DFT results

Al7Ta6 (R-3m)
functional: EAM (force field)
B_0: 126 GPa

rhombohedral MoLu6O12
functional: HSE
volume: 13 Å³/atom

Zn2Os4HfGe (P4/mmm)
functional: GGA-PBEsol
B_0: 248 GPa

Al5Ni3PtRu (P4mm)
functional: GGA-PBEsol
density of electronic states g(E) within roughly 0.2 eV on either side of the Fermi level: 0.410 states/eV per atom

Ga4Fe2Sc (I4/mmm)
functional: GGA-PBEsol
formation energy per atom: -0.3 eV atom⁻¹

AsS2 (P6_3/mmc)
functional: HSE06+D3(BJ)
remark: doubtful: it relaxed to a cell whose proportions differ from the given one's by over 8%
density of electronic states g(E) within roughly 0.2 eV on either side of the Fermi level: 0.326 states/eV per atom
relative energy vs. the C2/m polymorph: 446.2 meV per atom

In5Pd4Fe (P4/mmm)
functional: BEEF-vdW
formation energy per atom: -0.3 eV atom⁻¹

CdBaSb2 (P4/nmm)
functional: MACE-MPA-0 (machine-learned potential)
remark: without LO-TO splitting
highest phonon wavenumber at q = 0 (without LO–TO splitting): 146 cm⁻¹

Ti2PdAg (Fm-3m)
functional: r²SCAN-L
density of electronic states g(E) within roughly 0.2 eV on either side of the Fermi level: 1.177 states/eV per atom
mean Fermi velocity ⟨v_F⟩: 2.624 10⁵ m/s
spin polarization ratio near the Fermi energy: 34.29 %
largest atomic spin magnetic moment: 0.780 μ_B

Ag2MgF8 (I422)
functional: LDA
remark: doubtful: it includes the strain energy of another functional's geometry
formation energy per atom: -1.8 eV atom⁻¹

Ga2CuRh4Mn (P4/mmm)
functional: GGA-PBEsol
volume: 13 Å³/atom

MnGeSe4 (P2/m), spins alternating (010) planes
functional: LDA
net spin moment: 0.0 μB/atom